DFT results

trigonal Ag3InHfO5 (space group P31m); r2SCAN meta-GGA; magnetic moment: 0.0 μB/atom
LaAl4Si3 (space group R-3); r2SCAN meta-GGA; magnetic moment: 0.0 μB/atom
K3Sr5Nb4V4O24 (space group C2); r2SCAN meta-GGA; magnetic moment: 0.1 μB/atom
tetragonal CaFeIn (space group P4mm); r2SCAN meta-GGA (remark: the magnetic order is undecided); magnetic moment: 1.0 μB/atom
tetragonal NiPd5P (space group P4/mmm); r2SCAN meta-GGA; magnetic moment: 0.0 μB/atom
TaSiN2H (space group P3m1); r2SCAN+rVV10; magnetic moment: 0.0 μB/atom
SrLa2CoO6 (space group P2/m); r2SCAN+U; magnetic moment: 0.0 μB/atom
monoclinic Ag2Ge2RuS5 (space group Cc); r2SCAN+rVV10; magnetic moment: 0.0 μB/atom
MnOs2O6 (space group P42/mnm); HSE06 hybrid DFT (remark: the magnetic order is undecided); magnetic moment: 0.1 μB/atom
quartz-type BPO4 (space group P3121); r2SCAN meta-GGA; magnetic moment: 0.0 μB/atom
monoclinic RbCe3HgO7 (space group C2/m); r2SCAN meta-GGA; magnetic moment: 0.0 μB/atom
monoclinic Pb3S (space group C2/m); r2SCAN+rVV10; magnetic moment: 0.0 μB/atom
hexagonal Ba2La2NiAs4 (space group P-6m2); r2SCAN meta-GGA; magnetic moment: 0.2 μB/atom
orthorhombic Hf2ON2 (space group Immm); HSE06 hybrid DFT; magnetic moment: 0.0 μB/atom
Ni2SnRuO6 (space group C2); r2SCAN+U+rVV10; magnetic moment: 0.0 μB/atom
Sc2VTe5 (space group P-3m1); r2SCAN+rVV10; magnetic moment: 0.0 μB/atom